Calculated properties

1. O vacancy with 2 N in place of 2 O beside it near the interface of amorphous SiO2 on amorphous InGaZnO4, 3.3 Å from interface 1 on the amorphous InGaZnO4 side: TASK (remark: one site in one model; a metastable level in HSE06; the glass itself may hold the carrier; includes a wider rearrangement of the stack; an unsure charge correction; the same calculation in HSE06 missed its lab check) transition level above valence band of amorphous InGaZnO4 (+5/+4) 0.78 eV